At the DFT (r2SCAN) level, trigonal As2 Cs1 K1 Sn2 (P3m1) shows a me* of 0.14 mₑ.
At the DFT (r2SCAN) level, HfFe4Co (F-43m) shows a total magnetic moment per atom of 1.8 Bohr magnetons per atom.
At the SevenNet-0 (machine-learned potential) level, orthorhombic Ba2 S4 Si1 (Ama2) (remark: without LO-TO splitting) shows a maximum zone-center phonon frequency (no LO-TO splitting) of 479 cm-1.
At the hybrid DFT (HSE06) level, tetragonal Al1 Au1 Hg2 S4 (I-42m) shows a computed bandgap of 1.0 eV.
At the DFT (r2SCAN) level, monoclinic Ag1 Pd5 (C2/m) shows a theoretical density of 11.55 g cm⁻³, a mean nearest-neighbor separation of 2.768 Å, a unit-cell edge length a of 4.838 Å, a cell length b of 8.346 Å, a lattice parameter c of 4.846 Å and a conventional unit cell angle β of 109.9 °.
At the r2SCAN-L level, cubic Co1 In1 Ru1 Zr1 (F-43m) shows an average DOS within approximately ±0.2 eV of the Fermi level of 0.182 states/eV per atom and an average vF of 3.031 10⁵ m/s.
At the vdW-DF level, Cd2HgS3 (Imm2) shows a cell volume per atom of 27 Å^3/atom.
According to BLYP, cubic Fe1 V2 W1 (Fm-3m) has an incompressibility of 215 GPa.
According to DFT (r2SCAN), tetragonal Ba6 Ge1 O2 Si1 (I-42m) (-3% uniaxial strain along [110]) has an average Poisson strain of 0.725 %.
According to DFT (r2SCAN), triclinic Ag1 Al1 Br3 F1 (P1) has a me* of 0.42 mₑ.
Measurements on unstrained ZnTiO3 (R-3) find a band gap of 3.1 eV. According to DFT (PBEsol), LN-type ZnTiO₃ (+2.4% uniaxial strain along [0001]) has a computed bandgap of 2.9 eV.
According to HSE06+BSE, triclinic C₅H₃ClN₂O₂ (P1) has a binding energy of the lowest Q = 0 exciton of 3.157 eV and an optical gap (lowest bright exciton) of 2.607 eV.